| formula | space group | case | method | result |
|---|---|---|---|---|
| Al2 K1 Li1 Se4 | I-4 | - | HSEsol | net magnetic moment 0.00 μB/atom |
| FeTaV2O8 | Immm | - | r2SCAN+U | largest atomic moment 3.99 μB; magnetisation 0.00 T; lead of parallel spins over the best other order -23 meV per magnetic atom |
| H7 Ir1 K1 Tl1 | Cm | start: HSE06 | G0W0@HSE06 | least direct gap by G0W0 from HSE06 4.84 eV; excess of the least direct gap over the band gap by G0W0 from HSE06 0.06 eV |
| RbNi3S4 | P6/mmm | - | DFT (PBE) | formation energy -0.57 eV/atom |
| Al1 Na1 O6 Pt2 | C2 | - | r2SCAN+rVV10 | formation energy -1.52 eV/atom |
| As2 Cd2 Mn1 O2 Sr2 | I4/mmm | - | HSE06 hybrid DFT | band gap by HSE06 1.54 eV |
| Sb1 Se1 Te1 Tl1 | Pm | - | r2SCAN meta-GGA | electronic permittivity by r2SCAN 25.99 |
| As1 Ni2 Si1 | P21/m | - | r2SCAN meta-GGA | volume 13.1 Å³/atom |
| NaBS2 | R-3c | - | HSE06 hybrid DFT | calculated least direct gap 3.50 eV |
| Al1 B1 Cs2 H6 | Cmcm | gap: HSE06, wavelength: 589, thickness: 500 | an independent-particle absorption spectrum (r2SCAN, shifted to HSE06's gap) | calculated height of the onset of absorption above the band gap 0.00 eV; spread of the onset of absorption between polarisations 2.26 eV; absorption coefficient at 589 nm 7.03 per μm; limiting solar efficiency of a film 500 nm thick 33.3 %; refractive index at 589 nm 1.79; birefringence at 589 nm 0.076 |
| Rh5 Sn6 Ti4 | R-3m | - | r2SCAN meta-GGA | density 8.00 g/cm³; cohesive energy 4.97 eV/atom; states at Fermi level 0.54 per eV per atom |
| Bi1 Cl2 Cu1 S1 | Cmcm | - | r2SCAN+D4 | density 5.79 g/cm³ |
| Cr2I3Br3 | P1 | - | r2SCAN+rVV10 | density 4.90 g/cm³; energy above competing phases 14 meV/atom; cohesive energy 2.88 eV/atom |
| As1 Cs1 Mn2 S1 | I4mm | - | r2SCAN meta-GGA | volume 25.6 Å³/atom |
| lanthanum arsenate | I41/amd | - | r2SCAN meta-GGA | shear modulus 37 GPa; Young's modulus 99 GPa |
| La2CoCrO6 | P21/c | - | r2SCAN meta-GGA | density 7.05 g/cm³; energy above competing phases 0 meV/atom; cohesive energy 6.18 eV/atom |